Compound; Space group; Functional; Result
B4 Co1 Fe3; Pm, No. 6; r²SCAN; "mean atoms-in-molecules (AIM) charge on Fe 0.55 e; mean atoms-in-molecules (AIM) charge on Co 0.24 e; mean atoms-in-molecules (AIM) charge on B -0.47 e"
Au1 Sb1 Sr1; P-6m2, No. 187; r2SCAN+rVV10; "mean atoms-in-molecules (AIM) charge on Sr 1.46 e; mean atoms-in-molecules (AIM) charge on Au -0.94 e; mean atoms-in-molecules (AIM) charge on Sb -0.52 e"
Ga4 La2 Sc3; P21/c, No. 14; r²SCAN; "mean atoms-in-molecules (AIM) charge on La 1.30 e; mean atoms-in-molecules (AIM) charge on Sc 1.45 e; mean atoms-in-molecules (AIM) charge on Ga -1.74 e"
Fr2TlAgI6; Fm-3m; r2SCAN+rVV10; "mean atoms-in-molecules (AIM) charge on Fr 0.85 e; mean atoms-in-molecules (AIM) charge on Tl 0.75 e; mean atoms-in-molecules (AIM) charge on Ag 0.42 e; mean atoms-in-molecules (AIM) charge on I -0.48 e"
Cd2 Fe1 Np1 O6; P-1, No. 2; r2SCAN+U; "mean atoms-in-molecules (AIM) charge on Cd 1.32 e; mean atoms-in-molecules (AIM) charge on Fe 1.55 e; mean atoms-in-molecules (AIM) charge on Np 2.78 e; mean atoms-in-molecules (AIM) charge on O -1.16 e"
Hf4 Mn1 Ru3; Pmmm, No. 47; r²SCAN; "mean atoms-in-molecules (AIM) charge on Hf 1.47 e; mean atoms-in-molecules (AIM) charge on Mn -0.95 e; mean atoms-in-molecules (AIM) charge on Ru -1.64 e"
O12 Ru1 Y6; R-3, No. 148; r²SCAN; "mean atoms-in-molecules (AIM) charge on Y 2.23 e; mean atoms-in-molecules (AIM) charge on Ru 2.28 e; mean atoms-in-molecules (AIM) charge on O -1.31 e"
CaAu5Al; I-4m2; r²SCAN; "mean atoms-in-molecules (AIM) charge on Ca 1.48 e; mean atoms-in-molecules (AIM) charge on Au -0.64 e; mean atoms-in-molecules (AIM) charge on Al 1.70 e"